First-principles data

Crystal, Symmetry, System, Method, Remark, Result
WF₆ on (2×2)-reconstructed InP(100) with one H per surface P dimer, -, "adsorbed without dissociation, 0.72/nm²", HSE06-D3//r2SCAN+rVV10, not checked against measurements, "adsorption energy, defined as E(adsorbate/surface) − E(surface) − E(free adsorbate) -0.71 eV"
clean In₀.₅Ga₀.₅As(110), -, "surface Ga atom (bonded to 2 As, and to 2 F of the adsorbate; 0.2 Å below the adsorbate-free surface's top heavy atom) beside reacted ClF3 (split into Cl (on As and In), F (on Ga), F (on In) and F (on Ga and In)), surface coverage 0.69 nm⁻²", r2SCAN ΔSCF on r2SCAN+rVV10 geometries, "its lab check passed, but had no case like this; the alloy is an ordered stand-in; other products may be lower", Ga 2p3/2 relative binding energy (substrate line set to zero) 0.05 eV; Ga 2p3/2 initial-state shift vs. the substrate line -0.82 eV; final-state (screening) contribution to the Ga 2p3/2 binding energy shift from the substrate line 0.87 eV
ruthenium, "P6₃/mmc, no. 194", "pair of substitutional manganese (replacing ruthenium) and interstitial nitrogen atoms, supercell, N_sites = 96", RPBE on rescaled r2SCAN geometries, "not checked against measurements; the functionals find different magnetic states; only an order of magnitude, with no vibrational entropy", "log₁₀ K_pair at 100 °C (dilute-limit equilibrium ratio of pair concentration to the product of isolated-solute concentrations, all per host atom) 7.8; log₁₀ K_pair at 400 °C (dilute-limit equilibrium ratio of pair concentration to the product of isolated-solute concentrations, all per host atom) 4.7"
the reaction Ir(acac)3* → Ir(acac)2* + acac* on Ir(111) precovered with 3.7 CO per nm², -, "1.61 nm² cell, acac: acetylacetonate", r2SCAN+rVV10//rev-vdW-DF2, the same calculation in rev-vdW-DF2 missed its lab check on clean surfaces' barriers; any barrier to entering the layer is left out; DFT didn't follow the whole path, "apparent activation barrier, referenced to the gas-phase reactant -1.05 eV"
HfSiO4, I41/amd, "La on Hf's site next to Ti on Hf's site, in its lowest form at each charge", DD-r2SCAN, not checked against measurements, "lowest principal value of the force dipole tensor at defect charge q = -1, Fermi level at the top of the valence band (positive when it dilates the crystal) 16.6 eV; intermediate principal value of the elastic dipole tensor (positive = expansive) for charge state -1, Fermi level at the VBM 16.8 eV; largest eigenvalue of the defect force-dipole tensor at charge -1, with the Fermi level at the valence band edge (positive when the defect expands the lattice) 20.9 eV"
bare ZnO(101̄0) in the wurtzite structure, -, "ordered monolayer of the alcohol C8H18O (R-OH → RO* + H*, R = octyl, H* on a surface anion), molecular coverage 3.98 nm⁻², 2 per periodic cell", rev-vdW-DF2, "this kind of calculation missed its lab check; such tilts were far too large; protons moved, so the layer isn't quite the equation's product", mean θ_tilt (tail axis to surface normal) 47.5 deg
H₃PO₄-mediated Ga–O bond scission in the Ga₂O₃ model cluster Ga(OH)F(H₂O)-OGa(OH)₂(H₂O) in water, -, "3 extra explicit H2O, [etchant] = 1 M, incoming ligand coordinates to the metal first", LC-ωPBE-D3(BJ)/SMD//B3LYP-D4, "this method missed its lab check; includes the metal's uptake of water; the metal may hold too few waters; forms with a further bridge, which can be much lower, were left out", "relative Gibbs energy of the pre-reactive complex (25 °C, separated reactants as zero) -47.0 kJ/mol; free energy of the Ga–O bond-forming transition state TS1 relative to the isolated reactants at 25 °C -12.1 kJ/mol; G(intermediate) − G(separated reactants) at 25 °C (bond intact, new non-aqua ligand on the metal) -61.5 kJ/mol; G(TS2) − G(separated reactants) for the Ga–O bond-breaking step at 25 °C -8.1 kJ/mol; ΔG of the product complex vs. separated reactants (25 °C) -51.4 kJ/mol"
WO3, P21/c, interstitial Pt, DD-RSH-CAM, this charge state isn't settled, nearest-neighbor Pt-O distance (charge state +6) 1.92 Å; nearest-neighbor Pt-O distance (charge state +5) 1.94 Å; nearest-neighbor Pt-O distance (charge state +4) 1.94 Å; nearest-neighbor Pt-O distance (charge state +2) 1.97 Å
diamond (C), -, "substitutional manganese, spin state with total moment 2 μB for defect charge +1 and 1 μB for defect charge 0", DD-r2SCAN, -, (+1/0) level relative to the valence band maximum 1.63 eV; donor ionization energy (+1/0) 3.96 eV
V_O–N pair near the Al₂O₃/In₀.₅Ga₀.₅As(110) heterointerface, -, "in a-Al₂O₃, 0.3 Å from In₀.₅Ga₀.₅As/Al₂O₃ interface 1 at the top In₀.₅Ga₀.₅As(110) surface", HSE06, one site in one model; this method missed its lab check, "one third of the trace of the 75As hyperfine tensor A, atom with the most spin, charge state +2 30.6 MHz"
solid Ba(C14H23)2(thf) (C14H23 has SMILES CC(C)c1cc(C(C)C)c(C(C)C)[cH-]1), -, "molecular crystal, space group C2/c, 2 formula units per primitive cell, hypothetical packing copied from the Sr analogue", rev-vdW-DF2, this method missed its lab check on differences between like compounds, zero-point contribution to ΔH_sub -5.2 kJ/mol
polar orthorhombic (Pca21) ZrO2 with Sc on 12.5% of the cation sites and W on 6.25% of the cation sites, -, "stress-free, one quasi-random Zr26Sc4W2O64 cell, single domain, axis 1 the long one and 3 along the polarization as counted from fluorite", r²SCAN, not checked against measurements, elastic stiffness C44 80 GPa; elastic stiffness C55 67 GPa; elastic stiffness C66 105 GPa